Calculated properties

compound	symmetry	system	method	remark	result
cubic Li-Pt-Ga compound LiPtGa2	Fm-3m, no. 225	no grain boundaries, completely diffuse surface scattering, orientation average	r2SCAN + a Boltzmann size-effect model	not checked against measurements; its bulk resistivity comes from a calculation that missed its lab check	square-wire resistivity at 295 K (5 nm wide) 32.0 μΩ cm; square-wire resistivity at 295 K (10 nm wide) 21.2 μΩ cm; square-wire resistivity at 295 K (20 nm wide) 15.7 μΩ cm; square-wire resistivity at 295 K (50 nm wide) 12.5 μΩ cm
gaseous SiF2(NH2)2	-	name: diaminodifluorosilane	ωB97M-V//ωB97X-D3(BJ)	not checked against measurements	vertical ionization energy 10.76 eV; adiabatic ionization energy 9.74 eV
Cu_Al substitution at the CSL Σ9 (221)[1-10] symmetric tilt boundary in NiAl (CsCl structure)	-	areal solute density 1/0.74 nm⁻²	RPBE	not checked against measurements; the cut leaves faces that lie above the crystal's plain ones	Rice-Wang change in the work of separation per solute atom (negative if embrittling) (solute at its most stable site on either fracture surface) -0.20 eV
Hf0.5Zr0.5O2:Ca (Pca2₁, 3.12% cation-site substitution, 1.56% of O sites vacant for charge balance)	-	Zr16Hf15CaO63 SQS supercell, one configuration, matched to the polar phase's (001) plane at -2% biaxial strain, own lowest-energy orientation	r2SCAN+rVV10	-	volume per cation site 33.57 Å³; mean in-plane stress (positive if tensile) -1.2 GPa
B11 TiCu	-	-	HSE06	not checked against measurements	Fermi surface area summed over both spins 24.4 Å⁻²; mean Fermi velocity 5.36 ×10⁵ m/s; density of states at the Fermi level 0.423 states/(eV atom)
Cl⁻ + W(OH)⁺ ion-pair channel of gas-phase WCl(OH) under electron impact	-	-	r2SCAN-D4//ωB97X-D3(BJ)	not checked against measurements; a ground state's spin is unsure	thermochemical threshold energy at 0 K 8.32 eV
calcium- and zirconium-codoped wurtzite AlN, with 4.17% and 4.17% of cation sites occupied, respectively	-	stress-free, single Al44Ca2Zr2N48 special quasirandom structure, collective polarization reversal through the hexagonal-BN-like intermediate	r2SCAN+rVV10	this method missed its lab check; real films switch at far lower fields	intrinsic coercive field from the path's steepest slope (forward) 27.1 MV/cm; intrinsic coercive field from the path's steepest slope (backward) 27.0 MV/cm
amorphous multicomponent oxide with In, Ga and Zn cations in a mole ratio of 3:1:1	-	In atom (neighbours O at 2.08, 2.11, 2.13 and 2.16 Å; nearest metal Zn at 3.13 Å; 2.22 Å from the defect) with the most spin in its sphere at an O vacancy (charge +1; the missing O was bonded to 3 In and 1 Ga; nearest metals Ga at 1.7 Å, In at 2.2 Å, In at 2.5 Å, In at 2.9 Å and In at 3.4 Å)	LAK on r2SCAN geometries	a learned potential made the glass; this form is never the stable one in HSE06	net s spin on the atom (in its PAW sphere) 0.067 electrons; net p spin on the atom (in its PAW sphere) 0.064 electrons; net d spin on the atom (in its PAW sphere) 0.009 electrons
Cl-covered Si(001)-2×1, strained by +1.5% in its plane	-	reaction GeH4(g) + Cl* → H* + GeH3Cl(g) (exchange with a surface group; the two bonds swap partners) at a surface Si atom, surface supercell of 2.44 nm²	r2SCAN+rVV10	-	length of the new H-Si bond in the product 1.49 Å
adsorbed NbCl5 on the distorted bare c-TaN(100) surface	-	adsorbed without dissociation, 0.65/nm²	r2SCAN+rVV10	distant slab atoms move, so it may depend on the cell's size; the thin slab distorts; the surface is metastable, as it has a lower form	net Bader charge on the adsorbate -1.43 e; work function change on adsorption 1.47 eV
amorphous indium gallium zinc oxide (In:Ga:Zn = 2:1:3 in atomic ratio) with interstitial oxygen	-	at a site where it rests at charge 0 as a peroxide ion, with O bonded to Zn at 1.99 Å, Zn at 2.01 Å, Zn at 2.41 Å, and O bonded to Zn at 2.05 Å, Zn at 2.18 Å, In at 2.27 Å, Fermi level at the conduction band minimum, against ½O2	DD-PBE0	a learned potential made the glass; not checked against measurements, and a related check on crystals missed; one site in one model; includes a lasting rearrangement of the glass	formation energy (charge 0) 0.86 eV; formation energy (charge -2) -0.89 eV
reaction MoHCp2* → MoH(Cp)* + (Cp)* on Si-terminated tetragonal MoSi2(112)	-	-	rev-vdW-DF2	this method puts whole depositions too far uphill; the surface itself rearranges	reaction energy (each species adsorbed separately) -1.44 eV
monoclinic indium gallium zinc oxide (InGaZnO4)	P2/m, no. 10	Ga-site Pt (PtGa), ordered-cation model, N↑ − N↓ equivalent to 1 μB at q = +2 and 0 μB at q = +1	HISS	such barriers missed their lab check, and real ones can be far lower	classical capture barrier from the configuration-coordinate curves (electron capture at charge +2) 0.97 eV; Marcus capture barrier (electron capture at charge +2) 1.16 eV; classical capture barrier from the configuration-coordinate curves (hole capture at charge +1) 0.02 eV; Marcus capture barrier (hole capture at charge +1) 0.03 eV
reaction C2H5⁺(g) → C2H4⁺(g) + H(g)	-	parent molecule: ethyl radical	ωB97M-V//ωB97X-D3(BJ)	not checked against measurements	dissociation energy at 0 K 3.77 eV
SiO2/Si0.5Ge0.5(001) with the substrate at its relaxed lattice constant	-	model's 29 Si atoms bonded to four O in the amorphous SiO2 in a stack	PBEsol on HSE06 geometries	atoms' shifts narrowly missed their lab check; one small model of the interface; the alloy is an ordered stand-in; the frozen core made Si's shifts 12% too large in test molecules; includes this model's interface dipole	mean initial-state Si 2p binding-energy shift (relative to the mean line inside the Si0.5Ge0.5) 1.34 eV; lowest initial-state Si 2p binding-energy shift (relative to the mean line inside the Si0.5Ge0.5) 1.10 eV; highest initial-state Si 2p binding-energy shift (relative to the mean line inside the Si0.5Ge0.5) 1.82 eV
amorphous In-Ga-Zn oxide (In:Ga:Zn = 2:1:2)	-	O atom (bonded to 3 In; 3.89 Å from the defect) at an O vacancy holding one H (charge -1; as H on metal; the missing O was bonded to 1 In, 1 Ga and 2 Zn; nearest metals Ga at 1.5 Å, In at 1.9 Å, Zn at 2.2 Å, In at 3.0 Å and In at 3.6 Å)	HSE06 on r2SCAN geometries	such values missed their lab check; a learned potential made the glass; metals trap two of the electrons, and in HSE06 such forms are almost never as stable as charge +1	quadrupole coupling C_Q of ¹⁷O 5.10 MHz